formula & space group & case & functional & remark & result \\
\hline
C-doped tetragonal (P42/nmc) Hf0.5Zr0.5O2 with C on 3.12% of anion sites and charge-compensating O vacancies on 3.12% of O sites & - & stress-free, one quasi-random Hf16Zr16C2O60 cell & r2SCAN+rVV10 & - & mean BEC of Hf 5.29 e; mean BEC of Zr 5.32 e; mean BEC of O -2.71 e; mean BEC of C -3.53 e \\
hydroxylated h-La2O3(0001) with 10.0 OH nm⁻² & - & surface O atom (bonded to 3 La, and to Hf of the adsorbate; 0.3 Å below the adsorbate-free surface's top heavy atom) beside the adsorbed product of the step O-Hf(NEtMe)3* + H2O → O-Hf(NEtMe)2(OH)* + HNEtMe (earlier: Hf(NEtMe)4 binds at O-H and loses NEtMe as HNEtMe), coverage 0.83 per nm² & r2SCAN on r2SCAN+rVV10 geometries & one of several forms of this termination; the surface is metastable, as it has a lower form; the product may have lower forms & net Bader charge of the oxygen atom in the ground state -1.31 e \\
amorphous In-Ga-Zn oxide (In:Ga:Zn = 1:4:1) & - & O atom (of a hydroxyl; neighbours Ga at 1.90 Å (which has 4 O), Ga at 2.05 Å (5 O); H at 0.984 Å; 0.98 Å from the defect) at interstitial H (charge +1; as a hydroxyl; nearest metals Ga at 2.4 Å, Ga at 2.4 Å, Ga at 2.8 Å, Zn at 3.0 Å and Ga at 3.1 Å) & LAK on r2SCAN geometries & such values missed their lab check; a learned potential made the glass & ¹⁷O QCC (C_Q) -5.75 MHz; η (EFG) 0.66 \\
a-InGaZnO (In:Ga:Zn = 2:3:1) & - & 12 Zn atoms, defect-free, quenched sample 8 & r²SCAN & not checked against measurements; a learned potential made the glass & average initial-state Zn 1s binding energy shift of the 10 atoms coordinated by 4 O, relative to the average over all Zn atoms -0.01 eV \\
reaction in which HF cleaves the W–N bond of WO2(OH)-NHWO2OH, a model fragment of an oxidised tungsten nitride surface, in an aqueous medium & - & 3 further explicit waters, etchant at 1 mol/L, a path on which the metal first binds the new group & ωB97M-V/SMD//B3LYP-D4 & this method missed its lab check; includes the metal's uptake of water; the metal may hold too few waters; forms with a further bridge, which can be much lower, were left out & reactant complex (RC) electronic energy relative to infinitely separated reactants -118.0 kJ mol⁻¹; electronic energy ΔE of the first TS (formation of the tungsten-fluorine bond) with the isolated reactants as zero -100.2 kJ mol⁻¹; E_el(intermediate) − E_el(separated reactants) with the bond intact and a new non-H2O ligand on the metal -102.2 kJ mol⁻¹; relative electronic energy of transition state 2 (W-N scission and H transfer, separated reactants as zero) -98.4 kJ mol⁻¹; electronic energy of the product complex relative to the isolated reactants -198.8 kJ mol⁻¹ \\
amorphous Ga-Zn oxide (Ga:Zn = 2:1) & - & Ga atom (bonded to 4 O; 3.90 Å from the defect) at an O vacancy with one H 2.2 Å away (charge -1; as H on metal; the missing O was bonded to 2 Ga and 1 Zn; the metals nearest to the vacant site are Ga at 1.2 Å, Zn at 1.9 Å, Ga at 2.4 Å, Ga at 2.7 Å and Zn at 3.1 Å) & HSE06 on r2SCAN geometries & such values missed their lab check; a learned potential made the glass; metals trap two of the electrons & ⁷¹Ga quadrupolar coupling constant C_Q 27.6 MHz \\
zinc-blende InP & F-43m & Ru on In's site, charge +1 & r2SCAN + T-matrix & not checked against measurements; the defect's scattering is probably a little low; a charged defect's resonance can depend on the cell's size & lowest resonant phonon-scattering frequency, sharp or broad, from the scattering phase shifts 2.4 THz \\
the gas-phase oxidative addition WCp2 + H2S → WHCp2(SH) & - & - & transition-state theory with Eckart tunneling on PBE0-D3(BJ)//ωB97X-D3(BJ) & the same calculation in ωB97M-V missed its lab check on rates; part of the path wasn't followed, so the barrier may be higher; needs a change of spin, so may be far slower; may be far slower at low pressure; a path in another spin may be far faster; strong spin-orbit coupling is left out & common logarithm of the limiting high-pressure second-order rate constant in cm³/(molecule·s) at 100 °C via the triplet pathway -15.8; common logarithm of the limiting high-pressure second-order rate constant in cm³/(molecule·s) at 200 °C via the triplet pathway -15.2; common logarithm of the limiting high-pressure second-order rate constant in cm³/(molecule·s) at 300 °C via the triplet pathway -14.8; common logarithm of the limiting high-pressure second-order rate constant in cm³/(molecule·s) at 400 °C via the triplet pathway -14.4 \\